Computed values

Compound  System  Method  Remark  Result
clean Si(100) (p(2×2), buckled dimers)  one impact of a neutral 25 eV Cl atom, incidence along the surface normal, impact parameter 1.79 Å with respect to first-layer Si and 0.84 Å with respect to Si at 1.4 Å depth, surface temperature 0 K, depth counted downward from the top host atom  r2SCAN molecular dynamics  one trajectory, not a mean  projectile depth at 32.5 fs 0.35 Å; projectile depth at 33.5 fs 0.43 Å; projectile depth at 62.6 fs 1.68 Å; projectile depth at 143.9 fs 2.02 Å; projectile depth at 282.7 fs 0.66 Å; projectile depth at 378.7 fs -1.04 Å
bare (0001) surface of β-Si3N4 in a reconstructed form  one impact of a neutral 50 eV Ar atom, 75° off-normal incidence, trajectory 1.55 Å from N 0.5 Å beneath the top and 1.64 Å from Si 0.9 Å beneath the top, 0 K substrate, depths referenced to the uppermost host atom, positive downward, negative above it  r2SCAN molecular dynamics  one trajectory, not a mean  projectile depth at 25.9 fs -1.96 Å; projectile depth at 30.1 fs -1.79 Å; projectile depth at 52 fs -0.99 Å; projectile depth at 74 fs -1.12 Å; projectile depth at 97.4 fs -2.07 Å; projectile depth at 125.3 fs -3.31 Å